First-principles data

NiRh2In3 (space group P-3m1) was studied in r²SCAN, where its resistivity–mean free path product along the worst axis equals 17.2 ×10⁻¹⁶ Ω m².